amorphous phase of In-Ga-Zn-O with 1:1:2 cation stoichiometry, O atom (bonded to 3 In and 1 Zn; 3.48 Å from the defect) at interstitial H (charge -1; as H on metal; nearest metals Ga at 1.6 Å, Zn at 1.9 Å, Zn at 2.3 Å, In at 3.0 Å and Zn at 3.2 Å)
functional: r2SCAN
remark: not checked against measurements; a learned potential made the glass; usually not the lowest form at this charge; includes a lasting rearrangement of the glass; without the cell's charged background, about 0.2 eV higher per unit of positive charge; with the core hole its sign may differ
initial-state contribution to the O 1s binding energy shift from the average over O atoms in the defect-free film: 0.28 eV
initial-state ΔBE(O 1s) vs. the same atom without the defect: 0.02 eV

self-trapped holes (a peroxide at charge +2) in amorphous In-Ga oxide (In:Ga = 1:1), on atoms within a few Å of an O site at the top of the valence band, originally bonded to In at 2.00 Å, In at 2.04 Å, Fermi level at the conduction band minimum, against the perfect film
functional: HSE06
remark: a learned potential made the glass; not checked against measurements, and a related check on crystals missed; one site in one model; includes a lasting rearrangement of the glass
E_form, charge state +2: 3.02 eV

conversion of HF + Mo(O)2(OH)(OMo(O)2(OH)) to Mo(O)2F(OH) + Mo(O)2(OH)2 in water, 1 M in pure H2O, no dissociation, no explicit solvent waters
functional: LC-ωPBE-D3(BJ)/SMD//B3LYP-D4
remark: checked against only a few measurements; the continuum hydrates HF too weakly
change in Gibbs energy on reaction at 25 °C: -12.6 kJ mol⁻¹

chromium–bromine neutral-atom pair in isolation, lowest state found, referenced to the free atoms
functional: scalar-relativistic LDA
remark: not checked against measurements
interatomic potential energy U(r) at r = 2 Å: -3.296 eV

bare W(110) surface, reaction SiPh(OMe)3 → SiPh(OMe)2* + OMe* (SiPh(OMe)3 = trimethoxy(phenyl)silane), cell footprint 1.13 nm², gas pressure set to 10 Pa
functional: transition-state theory on r2SCAN+rVV10
remark: this method missed its lab check on sticking probabilities; crowded by its periodic images
log10(A / s⁻¹) for the reaction from the adsorbed state at 250 °C: 13.3
log10[k(250 °C)/s⁻¹] for the adsorbed precursor state reacting: 7.9

gas-phase reaction ZrMe4 + NH3 → ZrMe3(NH2) + CH4
functional: transition-state theory on PBE0-D3(BJ)
remark: not checked against measurements; the barrier from the reactants' complex may be much higher
log10 of the rate per molecule in s⁻¹ at a co-reactant partial pressure of 100 Pa and 200 °C: 0.2
log10 of the rate per molecule in s⁻¹ at a co-reactant partial pressure of 100 Pa and 300 °C: 0.8
log10 of the rate per molecule in s⁻¹ at a co-reactant partial pressure of 100 Pa and 400 °C: 1.2

GaN (wurtzite), In content 16.7% of cation sites, (0001)-oriented film at -1% biaxial strain, single Ga40In8N48 special quasirandom structure
functional: r2SCAN+rVV10
crystal density: 6.444 g/cc
effective polar optical phonon frequency in the plane normal to c: 549 cm^-1
effective polar phonon frequency parallel to c: 522 cm^-1

polar orthorhombic (Pca21) Hf0.5Zr0.5O2, (001) film at -1% biaxial strain, one quasi-random Hf16Zr16O64 cell
functional: HSE06 on r2SCAN+rVV10 geometries
remark: not checked against measurements
calculated band-gap energy: 5.74 eV

[Au(NH3)3(H2O)]³⁺ dissolved in water, SP-4 geometry, singlet spin state
functional: ωB97M-V/SMD//B3LYP-D4 with no outer waters
orbital energy of the HOMO: -13.596 eV
LUMO energy level (E_LUMO, potentially a diffuse state): -1.971 eV
continuum solvation energy: -2001.7 kJ mol⁻¹
magnitude of the dipole moment with the center of mass as origin: 2.77 D

Cu substituting for Al at the Σ3 (111)[1-10] symmetric tilt grain boundary in IrAl with the CsCl structure, 1 solute atom per 0.62 nm²
functional: PBEsol
remark: not checked against measurements; the fracture surfaces are metastable
Rice-Wang change in work of separation per solute atom, solute left in its as-cleaved position (negative if embrittling): 0.28 eV

methylated amorphous SiO2 as a model for SiOCH, with 2.8 Si–CH3 nm⁻² and 1.4 OH nm⁻², reaction MeSH → SMe* + H* (by S-H scission, opening one of the surface's Si-O bonds; MeSH = methanethiol), slab cell with a surface area of 1.45 nm²
functional: HSE06-D3(BJ)//r2SCAN+rVV10
remark: not checked against measurements; one patch of a glass that a learned potential made; the slab may have a lower form
reaction energy with the products still adsorbed, referenced to the separated reactants: -0.38 eV

gas-phase dissociative electron attachment e⁻ + Ta(NEt)H3 → Ta(NEt)H2 + H⁻
functional: ωB97M-V//ωB97X-D3(BJ)
remark: not checked against measurements
thermochemical reaction threshold ΔE(0 K): 2.66 eV

gaseous HfMe(NMe2)2, name: bis(dimethylamido)(methyl)hafnium
functional: ωB97M-V//ωB97X-D3(BJ)
E(cation//cation) − E(cation//neutral): -0.24 eV
ΔE_relax (anion, neutral geometry → anion geometry): 0.00 eV

defect complex of an oxygen vacancy and an added sulfur atom near the a-SiO2/a-InGaZnO4 heterointerface (model 2), a-InGaZnO4 side of interface 1, d = 1.2 Å
functional: HISS
remark: one site in one model; not checked against measurements
binding energy with respect to atomic S (positive = exothermic binding), q = +1 → +1: 3.64 eV

chlorinated monoclinic HfO2(-111), with 9.2 Cl per nm², reaction Hf(acac)2* + 2 Cl* → Hf vacancy + HfCl2(acac)2(g) at a top Hf atom (originally bonded to 4 O and 3 Cl), 1.31 nm² cell
functional: ωB97M-V//r2SCAN+rVV10
remark: not checked against measurements; includes the strain of a crowded layer; may include a rearrangement of the surface
etch product desorption energy: 2.32 eV

perovskite modification of CaZrO3, film orientation: (001), biaxial strain: -3%, space group: P21/m, axes: pseudocubic with a ≤ b, single domain, fixed strain, 0 K
functional: r2SCAN+rVV10 with PBEsol's Born charges and ε∞
remark: not checked against measurements
ΔD/(ε0 ΔE) normal to the film between E = ±1 MV/cm: 40.6
P_ind normal to the film (E = 1 MV/cm): 3.51 μC cm⁻²
dielectric energy storage density under a field of 1 MV/cm perpendicular to the film: 1.73 J/cm³

alpha-alumina, chromium on the aluminum site (Cr_Al), total magnetic moment 2 μB for q = +1 and 3 μB for q = 0
functional: HSE06
remark: such values missed their lab check
lattice relaxation energy in charge state +1, starting from the relaxed structure of charge state 0: 1.09 eV
HR factor, q = +1, starting at the q = 0 geometry: 12
ħω_eff, charge state q = +1, along the +1/0 configuration coordinate: 83 meV
lattice relaxation energy in charge state 0, starting from the relaxed structure of charge state +1: 1.16 eV
HR factor, q = 0, starting at the q = +1 geometry: 13
ħω_eff, charge state q = 0, along the +1/0 configuration coordinate: 84 meV

gas-phase dissociation Rh(EtCp)(cod) → Rh(cod) + EtCp, cod: 1,5-cyclooctadiene
functional: r2SCAN-D4//ωB97X-D3(BJ)
remark: not checked against measurements
BDE at 0 K: 3.87 eV

formation of the [TaO(C3H2O4)(OH)2(H2O)]⁻ anion by H⁺ release from aqueous [Ta(C3H2O4)(OH)3(H2O)], ligand, in any protonation state: malonate
functional: ωB97M-V/C-PCM//B3LYP-D4 with no outer waters and a literature proton hydration energy
remark: the same calculation in ωB97M-V/SMD missed its lab check
ionisation constant pKa at 25 °C: 0.5

reaction 2 Ni(dmap)2(g) + 2 Si2Cl6(g) → Ni2Si(s) + 4 CH3N(CH3)CH2C(CH3)O(g) + 3 SiCl4(g) + 2 H2(g), dmap: 1-dimethylamino-2-propoxide
functional: ωB97M-V with measured sublimation enthalpies and rev-vdW-DF2's formation energy of the solid
remark: this method missed its lab check
heat of reaction at 298 K (ΔH): -0.72 eV

one Ne atom on free-standing monolayer h-BN with a triangular nine-atom hole (six B and three N) whose 9 rim atoms each carry one H
functional: RPBE-D3(0) on r2SCAN+rVV10 geometries
remark: r2SCAN+rVV10 missed its lab check on the few such cases measured; partly strain, at r2SCAN+rVV10's lattice constant
permeation barrier from the physisorbed state: 0.029 eV

TS2 for aqueous Ga–As hydrolysis of GaCl2(H2O)-AsH2 (GaAs cluster model) by H2O, 3 further explicit waters, in pure water, hydrolysis; at this point: Ga-As breaks
functional: ωB97M-V/SMD//B3LYP-D4
Wiberg bond index of the Ga–As bond to the leaving group: 0.55
net atomic charge of the gallium centre from intrinsic atomic orbitals: 0.91 e
partial charge on the leaving arsenic from intrinsic atomic orbital analysis: 0.35 e

wurtzite Al0.75Sc0.25N alloyed with Hf at 8.33% of the metal sites and C at 8.33% of the non-metal sites, fully relaxed Al32Sc12Hf4C4N44 supercell, one special quasi-random structure
functional: r2SCAN
static dielectric tensor component ε11 = ε22 at constant strain (3 ∥ c): 9.92
static dielectric constant along c at fixed strain: 15.68

amorphous InGaZnO4 quenched at 270 K/ps, O atom (bonded to 2 In and 1 Ga at 1.82 to 2.18 Å), quenched sample no. 1, free of defects
functional: r2SCAN with semicore states
remark: such values missed their lab check; a learned potential made the glass
C_Q (e²qQ/h) of ¹⁷O: 5.88 MHz